Computed values

Crystal; Space group; Method; Formation energy [eV/atom]
NbW3S4Se4; Imm2, orthorhombic; r2SCAN+D3(BJ); -0.9